Computed values

Calculations on AgAuGaBO4 [I-4] with DFT-r2SCAN yield a density ρ of 8.160 g/cm^3, a mean NN distance of 1.765 angstrom, a unit-cell parameter a of 4.910 angstrom, a unit-cell parameter c of 7.586 angstrom and an average Au-site bond length (4 nearest neighbors) of 2.372 angstrom.